| Formula | Space group | Case | Method | Mg magnetic moment [Bohr magnetons] | Defect relaxation volume [Å3] | d_min(Mg-Ti) [Å] | d_min(Mg-Si) [Å] |
|---|---|---|---|---|---|---|---|
| Ti5Si3 | P63/mcm | interstitial Mg | r²SCAN | 0 | 17.5 | 2.55 | 3.13 |